Computed values

According to r2SCAN, GaAlTe2 (P-6m2) has a B_0 of 18 GPa.

According to r2SCAN+rVV10, trigonal Ca2ZrN2 (P-3m1, trigonal) has a formation energy of -1.41 eV atom⁻¹.